Calculations on SeF6 [R-3] with r²SCAN+D4 yield an E_f of -1.79 eV/atom.
With r2SCAN, we obtain for Tb2MgIr2 [C2/c] an E_f of -0.80 eV/atom.
Calculations on La4MgTi3O12 [P-1] with HSE06 yield an E_f of -3.40 eV/atom.
With HSE06, we obtain for K2LiAlP2 [Ibam] an E_f of -0.73 eV/atom.
With r²SCAN+rVV10, we obtain for double perovskite Sr2CaUO6 an E_f of -3.44 eV/atom.
Calculations on barite (BaSO4) with r2SCAN yield an E_f of -2.45 eV/atom. Experimentally, it has a formation enthalpy of -2.531 eV/atom (298.15 K).
With r2SCAN, we obtain for PbNd4Te3 [I4/mmm] an E_f of -1.52 eV/atom.
Calculations on SbAs2TeSe2 [P-3m1] with r²SCAN+D4 yield an E_f of -0.04 eV/atom.
Calculations on Cu2GeSe2S [Imm2] with r²SCAN+rVV10 yield an E_f of -0.31 eV/atom.
Calculations on Pd2Pt3 [I4/mmm] with r2SCAN yield an E_f of -0.02 eV/atom.
Calculations on GdGa [Cmcm] with r2SCAN yield an E_f of -0.70 eV/atom.
With r²SCAN+rVV10, we obtain for Ti4CN3 [R-3m] an E_f of -1.79 eV/atom.
Calculations on Sr2NiRh [R3m] with r2SCAN yield an E_f of -0.19 eV/atom.
With B3LYP, we obtain for Mg31InGe16 [I-43m] an E_f of -0.38 eV/atom.
Calculations on Ca7Sb3O2 [I4/mmm] with r2SCAN yield an E_f of -1.85 eV/atom.
Calculations on MgHgSi2P4 [I-4] with r²SCAN+rVV10 yield an E_f of -0.32 eV/atom.
Calculations on KPO2NH [R-3] with r2SCAN yield an E_f of -1.69 eV/atom.
With r2SCAN, we obtain for MgPtIn [F-43m] an E_f of -0.68 eV/atom.
With r2SCAN, we obtain for Ge2SeS [P21/m] an E_f of -0.22 eV/atom.
With r²SCAN+rVV10, we obtain for Sr2BiRuO6 [C2/m] an E_f of -2.09 eV/atom.
With r2SCAN, we obtain for CaAl2O4-II an E_f of -3.33 eV/atom. Experimentally, it has a formation enthalpy of -2323 kJ/mol (298 K).
Calculations on Mo2Ge2C [P63/mmc] with r2SCAN yield an E_f of -0.01 eV/atom.
With r²SCAN+rVV10, we obtain for Hf3ZrC2 [R-3m] an E_f of -0.75 eV/atom.
Calculations on NaLi2ScBr6 [C2] with r²SCAN+rVV10 yield an E_f of -1.84 eV/atom.
Calculations on ZrCo4Ga3 [P4/mmm] with r2SCAN yield an E_f of -0.29 eV/atom.
Calculations on NaScTiO4 [Pmc21] with r²SCAN+rVV10 yield an E_f of -3.29 eV/atom.
Calculations on MgZr63 [Im-3m] with PBEsol yield an E_f of 0.05 eV/atom.
With r²SCAN+rVV10, we obtain for orthorhombic perovskite BaPbO3 an E_f of -1.99 eV/atom.
With r²SCAN+U, we obtain for Li4V5O10 [P1] an E_f of -2.46 eV/atom.
With LDA, we obtain for Ta4Nb2C5 [C2/m] an E_f of -0.71 eV/atom.
With r²SCAN+rVV10, we obtain for Ca3SnTe4 [Cmmm] an E_f of -1.49 eV/atom.
With r2SCAN, we obtain for Co24OS32 [R-3m] (no spin) an E_f of -0.46 eV/atom.